Simulation summary

Calculations on Co2PdNi in P-6m2 with EAM (force field) (remark: without LO-TO splitting) yield a highest zone-center phonon frequency of 298 cm-1. With DFT (r2SCAN), we obtain for a (100) slab of CsPb2Cl5 in Immm (thickness t = 6.5 Å) a computed smallest direct gap of 3.553 eV. With r²SCAN+D3(BJ)+SOC, we obtain for Cu10Hg4AlGa in Cmmm (remark: doubtful: it includes the strain energy of another functional's geometry) a formation energy of 0.02 eV/atom. Calculations on tetragonal zircon BiVO4 in I41/amd with hybrid DFT (HSE06) yield a computed widest gap near the Fermi level of 3.759 eV and a computed gap between filled and empty levels of 3.759 eV. Calculations on a (11-20) slab of Au3Ag2In in P-6m2 (thickness t = 5.9 Å) with HSE12s yield a computed band gap of 0.00 eV. Calculations on Y3ZrO in R-3m with r²SCAN-L yield a density of states within about 0.4 eV of the Fermi level of 1.201 states/eV per atom. Calculations on Ti5WCo4 in P4/mmm with SevenNet-l3i5 (machine-learned potential) yield a volume of 13.8 Å³/atom. Calculations on a neutral H interstitial in InSb2O4Br in P4/mmm (32 atoms per supercell) with DFT (r2SCAN) yield a computed widest gap near the Fermi level of 1.493 eV and a computed gap between filled and empty levels of 0.000 eV. Calculations on Ag4C4N4Te3S in Pm with DFT-PBEsol yield a hole mass (harmonic mean over directions) of 0.452 m_e and an energy of mixing from AgCNS and AgCNTe in the Pnnm structure of 8.110 meV/atom. With DFT-PBEsol, we obtain for a (100) slab of MgHg2Zn2Se5 in I-4m2 (thickness t = 6.2 Å) an ionization energy of 5.39 eV. Calculations on Pb replacing Sn (site 2 of 2) in CuSn2Sb3 in Cc (1 of 12 replaced) with DFT (r2SCAN) yield a density of states within about 0.4 eV of the Fermi level of 0.141 states/eV per atom. Calculations on a (110) slab of Y5Bi4S in I4/m (thickness t = 6.8 Å) with DFT (LDA) yield a work function of 4.20 eV.